DFT results

MgZnO2 in P-4m2 | DD-r2SCANH with spin-orbit coupling | calculated band gap 5.13 eV; vs experiment: Mg0.5Zn0.5O (alloy): band gap = 4.5 eV (film, metastable solid solution)
Ag2TeCl6 in P-31m | r2SCAN+rVV10 | calculated band gap 1.74 eV
cubic ordered Cd0.125Zn0.875Se in F-43m | hybrid DFT (HSE06) | calculated band gap 2.22 eV
Sm2O3 in Ia-3 | hybrid DFT (HSE06) (remark: 4f levels left out) | calculated band gap 5.26 eV; vs experiment: band gap = 5.0 eV (cubic)
SnTa2O6 in P4 | hybrid DFT (HSE06) | calculated band gap 3.20 eV
monoclinic SiO2 (silicon(IV) oxide) in C2/m | DFT (r2SCAN) | calculated band gap 6.32 eV; vs experiment: SiO2 (quartz, P3121): band gap = 9.0 eV (approximate)
trigonal NaV2Co2Sb3 in P3m1 | hybrid DFT (HSE06) | calculated band gap 0.08 eV
trigonal Cu3SiTe3 in P-31m | hybrid DFT (HSE06) | calculated band gap 0.31 eV
orthorhombic Mn3GeO8 in Cmmm | hybrid DFT (HSE06) | calculated band gap 2.08 eV
monoclinic Cs2CuNbTe4 in C2 | DFT (r2SCAN) | calculated band gap 1.15 eV
orthorhombic TlBF4 (thallous tetrafluoroborate) in Pnma | hybrid DFT (HSE06) | calculated band gap 6.77 eV
monoclinic Cs5RbIn2Bi2As2 in C2 | r2SCAN+rVV10 | calculated band gap 0.61 eV
AlSbO4 in P2/c | hybrid DFT (HSE06) | calculated band gap 4.31 eV
rhombohedral LuHf3NiIr3Bi4 in R3m | r2SCAN+rVV10 (remark: without spin-orbit coupling) | calculated band gap 0.08 eV
orthorhombic BiSeBr (bismuth selenide bromide) in Pnma | hybrid DFT (HSE06) | calculated band gap 2.25 eV; vs experiment: optical gap = 1.54 eV (light polarised E perpendicular to c)
cubic Rh2Ge in Fm-3m | DFT (r2SCAN) | calculated band gap 0.00 eV